Simulation summary

| formula | symmetry | system | theory | remark | result |
|---|---|---|---|---|---|
| tetragonal HfCuSiAs | P4/nmm, No. 129 | r2SCAN structure | PBEsol | - | ballistic conductance per area (across the (001) plane) 0.144 ×10¹⁵ S/m²; ballistic conductance per area (across the (100) plane) 0.322 ×10¹⁵ S/m²; ballistic conductance per area (across the (110) plane) 0.280 ×10¹⁵ S/m²; ballistic conductance per area (across the (101) plane) 0.307 ×10¹⁵ S/m²; ballistic conductance per area (across the (111) plane) 0.274 ×10¹⁵ S/m² |
| gamma2′-AuCd | - | - | r²SCAN + spin-orbit coupling | not checked against measurements | ballistic conductance per area (across the (111) plane) 0.785 ×10¹⁵ S/m²; ballistic conductance per area (mean over all planes) 0.794 ×10¹⁵ S/m² |
| cubic Li2PdGa | F-43m, No. 216 | r2SCAN structure | PBEsol | - | ballistic conductance per area (across the (001) plane) 0.934 ×10¹⁵ S/m²; ballistic conductance per area (across the (110) plane) 0.886 ×10¹⁵ S/m²; ballistic conductance per area (across the (111) plane) 0.902 ×10¹⁵ S/m² |
| NbRuB | Pmma | r2SCAN structure, axes b < c < a | r2SCAN | - | ballistic conductance per area (across the (111) plane) 0.665 ×10¹⁵ S/m² |
| tetragonal Hf2Zn | I4/mmm, No. 139 | r2SCAN structure | r²SCAN + spin-orbit coupling | - | ballistic conductance per area (across the (001) plane) 0.380 ×10¹⁵ S/m²; ballistic conductance per area (across the (100) plane) 0.652 ×10¹⁵ S/m²; ballistic conductance per area (across the (110) plane) 0.649 ×10¹⁵ S/m²; ballistic conductance per area (across the (101) plane) 0.637 ×10¹⁵ S/m²; ballistic conductance per area (across the (111) plane) 0.643 ×10¹⁵ S/m² |
| orthorhombic CaPtIn2 | Cmcm, No. 63 | r2SCAN structure, axes a < c < b | PBEsol | - | ballistic conductance per area (across the (111) plane) 0.495 ×10¹⁵ S/m² |
| ScOsB2 | Pnma | r2SCAN structure, axes b < a < c | PBEsol | - | ballistic conductance per area (across the (001) plane) 0.239 ×10¹⁵ S/m²; ballistic conductance per area (across the (100) plane) 0.284 ×10¹⁵ S/m²; ballistic conductance per area (across the (010) plane) 0.246 ×10¹⁵ S/m²; ballistic conductance per area (across the (110) plane) 0.273 ×10¹⁵ S/m²; ballistic conductance per area (across the (101) plane) 0.258 ×10¹⁵ S/m²; ballistic conductance per area (across the (011) plane) 0.241 ×10¹⁵ S/m² |
| orthorhombic Zr3Cu4Si4 | Immm, No. 71 | r2SCAN structure, axes a < b < c | HSE06 | - | ballistic conductance per area (across the (001) plane) 0.388 ×10¹⁵ S/m²; ballistic conductance per area (across the (100) plane) 0.338 ×10¹⁵ S/m²; ballistic conductance per area (across the (010) plane) 0.450 ×10¹⁵ S/m²; ballistic conductance per area (across the (110) plane) 0.372 ×10¹⁵ S/m²; ballistic conductance per area (across the (101) plane) 0.339 ×10¹⁵ S/m²; ballistic conductance per area (across the (011) plane) 0.435 ×10¹⁵ S/m² |
| IrIn3 | P42/mnm | r2SCAN structure | r2SCAN | - | ballistic conductance per area (across the (001) plane) 0.169 ×10¹⁵ S/m²; ballistic conductance per area (across the (100) plane) 0.143 ×10¹⁵ S/m²; ballistic conductance per area (across the (110) plane) 0.139 ×10¹⁵ S/m²; ballistic conductance per area (across the (101) plane) 0.150 ×10¹⁵ S/m²; ballistic conductance per area (across the (111) plane) 0.149 ×10¹⁵ S/m² |
| orthorhombic LaPt | Cmcm, No. 63 | r2SCAN structure, axes a < c < b | HSE06 | - | ballistic conductance per area (across the (111) plane) 0.697 ×10¹⁵ S/m² |
| hexagonal YRu3B2 | P6/mmm, No. 191 | r2SCAN structure | LAK | - | ballistic conductance per area (across the (0001) plane) 0.780 ×10¹⁵ S/m²; ballistic conductance per area (across the (10-10) plane) 0.592 ×10¹⁵ S/m²; ballistic conductance per area (across the (11-20) plane) 0.594 ×10¹⁵ S/m²; ballistic conductance per area (across the (10-11) plane) 0.741 ×10¹⁵ S/m² |
| orthorhombic PdSn3 | Cmce, No. 64 | r2SCAN structure, axes b < c < a | r²SCAN + spin-orbit coupling | - | ballistic conductance per area (across the (001) plane) 0.350 ×10¹⁵ S/m²; ballistic conductance per area (across the (100) plane) 0.374 ×10¹⁵ S/m²; ballistic conductance per area (across the (010) plane) 0.381 ×10¹⁵ S/m²; ballistic conductance per area (across the (110) plane) 0.400 ×10¹⁵ S/m²; ballistic conductance per area (across the (101) plane) 0.371 ×10¹⁵ S/m²; ballistic conductance per area (across the (011) plane) 0.368 ×10¹⁵ S/m² |
| LiIn | Fd-3m | r2SCAN structure | r²SCAN + spin-orbit coupling | the lattice has imaginary phonons at 295 K in one or more functionals | ballistic conductance per area (across the (001) plane) 0.150 ×10¹⁵ S/m²; ballistic conductance per area (across the (110) plane) 0.151 ×10¹⁵ S/m²; ballistic conductance per area (across the (111) plane) 0.148 ×10¹⁵ S/m² |
| orthorhombic Nb3B3C | Cmcm, No. 63 | r2SCAN structure, axes c < a < b | r²SCAN + spin-orbit coupling | - | ballistic conductance per area (across the (001) plane) 0.506 ×10¹⁵ S/m²; ballistic conductance per area (across the (100) plane) 0.537 ×10¹⁵ S/m²; ballistic conductance per area (across the (010) plane) 0.212 ×10¹⁵ S/m²; ballistic conductance per area (across the (110) plane) 0.534 ×10¹⁵ S/m²; ballistic conductance per area (across the (101) plane) 0.505 ×10¹⁵ S/m²; ballistic conductance per area (across the (011) plane) 0.505 ×10¹⁵ S/m² |
| tetragonal Zr5Ni4Al | P4/m, No. 83 | r2SCAN structure | r2SCAN | - | ballistic conductance per area (across the (001) plane) 0.463 ×10¹⁵ S/m²; ballistic conductance per area (across the (100) plane) 0.300 ×10¹⁵ S/m²; ballistic conductance per area (across the (110) plane) 0.305 ×10¹⁵ S/m²; ballistic conductance per area (across the (101) plane) 0.446 ×10¹⁵ S/m²; ballistic conductance per area (across the (111) plane) 0.432 ×10¹⁵ S/m² |
| tetragonal Ta2Co | I4/mcm, No. 140 | r2SCAN structure | LAK | - | ballistic conductance per area (across the (001) plane) 0.588 ×10¹⁵ S/m²; ballistic conductance per area (across the (100) plane) 0.612 ×10¹⁵ S/m²; ballistic conductance per area (across the (110) plane) 0.621 ×10¹⁵ S/m²; ballistic conductance per area (across the (101) plane) 0.617 ×10¹⁵ S/m²; ballistic conductance per area (across the (111) plane) 0.629 ×10¹⁵ S/m² |
| hexagonal BaGe3 | P63/mmc, No. 194 | r2SCAN structure | PBEsol | - | ballistic conductance per area (across the (0001) plane) 0.680 ×10¹⁵ S/m²; ballistic conductance per area (across the (10-10) plane) 0.191 ×10¹⁵ S/m²; ballistic conductance per area (across the (11-20) plane) 0.197 ×10¹⁵ S/m²; ballistic conductance per area (across the (10-11) plane) 0.561 ×10¹⁵ S/m² |
| MgAlSi | Pnma | r2SCAN structure, axes b < a < c | LAK | - | ballistic conductance per area (across the (001) plane) 0.551 ×10¹⁵ S/m²; ballistic conductance per area (across the (100) plane) 0.256 ×10¹⁵ S/m²; ballistic conductance per area (across the (010) plane) 0.650 ×10¹⁵ S/m²; ballistic conductance per area (across the (110) plane) 0.571 ×10¹⁵ S/m²; ballistic conductance per area (across the (101) plane) 0.393 ×10¹⁵ S/m²; ballistic conductance per area (across the (011) plane) 0.612 ×10¹⁵ S/m² |
| AuCu3-type YIn3 | - | r2SCAN structure | HSE06 | - | ballistic conductance per area (across the (001) plane) 0.668 ×10¹⁵ S/m²; ballistic conductance per area (across the (110) plane) 0.667 ×10¹⁵ S/m²; ballistic conductance per area (across the (111) plane) 0.656 ×10¹⁵ S/m² |
| ZrSi2-type hafnium disilicide | - | r2SCAN structure, axes c < a < b | PBEsol | - | ballistic conductance per area (across the (111) plane) 0.386 ×10¹⁵ S/m² |
| orthorhombic NbRh | Pmma, No. 51 | - | TASK | not checked against measurements; the lattice has imaginary phonons at 295 K in one or more functionals | ballistic conductance per area (across the (001) plane) 0.913 ×10¹⁵ S/m²; ballistic conductance per area (across the (100) plane) 0.704 ×10¹⁵ S/m²; ballistic conductance per area (across the (010) plane) 0.969 ×10¹⁵ S/m²; ballistic conductance per area (across the (110) plane) 0.975 ×10¹⁵ S/m²; ballistic conductance per area (across the (101) plane) 0.903 ×10¹⁵ S/m²; ballistic conductance per area (across the (011) plane) 1.03 ×10¹⁵ S/m² |
| orthorhombic BaIn | Cmcm, No. 63 | r2SCAN structure, axes c < a < b | LAK | - | ballistic conductance per area (across the (111) plane) 0.132 ×10¹⁵ S/m² |
| C15 TaV2 | Fd-3m, No. 227 | r2SCAN structure | HSE06 | - | ballistic conductance per area (across the (001) plane) 0.680 ×10¹⁵ S/m²; ballistic conductance per area (across the (110) plane) 0.705 ×10¹⁵ S/m²; ballistic conductance per area (across the (111) plane) 0.707 ×10¹⁵ S/m² |
| MoNi3 | Pmmn | with the a axis shorter than b | LAK | not checked against measurements | ballistic conductance per area (across the (001) plane) 0.393 ×10¹⁵ S/m²; ballistic conductance per area (across the (100) plane) 0.471 ×10¹⁵ S/m²; ballistic conductance per area (across the (010) plane) 1.18 ×10¹⁵ S/m²; ballistic conductance per area (across the (110) plane) 0.817 ×10¹⁵ S/m²; ballistic conductance per area (across the (101) plane) 0.460 ×10¹⁵ S/m²; ballistic conductance per area (across the (011) plane) 0.817 ×10¹⁵ S/m² |
| rocksalt yttrium monobismuthide | - | r2SCAN structure | r2SCAN | without dispersion, so weakly bound layers or chains may lie too far apart | ballistic conductance per area (across the (001) plane) 0.0912 ×10¹⁵ S/m²; ballistic conductance per area (across the (110) plane) 0.0930 ×10¹⁵ S/m²; ballistic conductance per area (across the (111) plane) 0.0947 ×10¹⁵ S/m² |
| fcc iridium | - | - | r²SCAN (VASP) | not checked against measurements | ballistic conductance per area (across the (001) plane) 2.01 ×10¹⁵ S/m²; ballistic conductance per area (across the (110) plane) 2.00 ×10¹⁵ S/m²; ballistic conductance per area (across the (111) plane) 1.89 ×10¹⁵ S/m²; ballistic conductance per area (mean over all planes) 2.00 ×10¹⁵ S/m² |
| tetragonal Au2Be | I4/mmm, No. 139 | - | r²SCAN + spin-orbit coupling | not checked against measurements | ballistic conductance per area (across the (001) plane) 0.792 ×10¹⁵ S/m²; ballistic conductance per area (across the (100) plane) 0.833 ×10¹⁵ S/m²; ballistic conductance per area (across the (110) plane) 0.807 ×10¹⁵ S/m²; ballistic conductance per area (across the (101) plane) 0.822 ×10¹⁵ S/m²; ballistic conductance per area (across the (111) plane) 0.823 ×10¹⁵ S/m²; ballistic conductance per area (mean over all planes) 0.823 ×10¹⁵ S/m² |
| TlTe | I4/mcm | r2SCAN structure | PBEsol | without dispersion, so weakly bound layers or chains may lie too far apart | ballistic conductance per area (across the (001) plane) 0.218 ×10¹⁵ S/m²; ballistic conductance per area (across the (100) plane) 0.0836 ×10¹⁵ S/m²; ballistic conductance per area (across the (110) plane) 0.0832 ×10¹⁵ S/m²; ballistic conductance per area (across the (101) plane) 0.203 ×10¹⁵ S/m²; ballistic conductance per area (across the (111) plane) 0.191 ×10¹⁵ S/m² |
| orthorhombic zirconium diarsenide (ZrAs2) | Pnma, No. 62 | r2SCAN structure, axes b < a < c | LAK | - | ballistic conductance per area (across the (001) plane) 0.0594 ×10¹⁵ S/m²; ballistic conductance per area (across the (100) plane) 0.134 ×10¹⁵ S/m²; ballistic conductance per area (across the (010) plane) 0.104 ×10¹⁵ S/m²; ballistic conductance per area (across the (110) plane) 0.117 ×10¹⁵ S/m²; ballistic conductance per area (across the (101) plane) 0.116 ×10¹⁵ S/m²; ballistic conductance per area (across the (011) plane) 0.101 ×10¹⁵ S/m² |
| half-Heusler MgPdSb | F-43m | r2SCAN structure | HSE06 | - | ballistic conductance per area (across the (001) plane) 0.652 ×10¹⁵ S/m²; ballistic conductance per area (across the (110) plane) 0.641 ×10¹⁵ S/m²; ballistic conductance per area (across the (111) plane) 0.675 ×10¹⁵ S/m² |
| V3B4 | Immm | - | PBEsol | not checked against measurements | ballistic conductance per area (across the (001) plane) 0.756 ×10¹⁵ S/m²; ballistic conductance per area (across the (100) plane) 0.925 ×10¹⁵ S/m²; ballistic conductance per area (across the (010) plane) 0.816 ×10¹⁵ S/m²; ballistic conductance per area (across the (110) plane) 0.830 ×10¹⁵ S/m²; ballistic conductance per area (across the (101) plane) 0.918 ×10¹⁵ S/m²; ballistic conductance per area (across the (011) plane) 0.814 ×10¹⁵ S/m² |
| half-Heusler MgAuSn | F-43m, No. 216 | - | PBEsol | not checked against measurements | ballistic conductance per area (across the (001) plane) 0.619 ×10¹⁵ S/m²; ballistic conductance per area (across the (110) plane) 0.612 ×10¹⁵ S/m²; ballistic conductance per area (across the (111) plane) 0.635 ×10¹⁵ S/m²; ballistic conductance per area (mean over all planes) 0.622 ×10¹⁵ S/m² |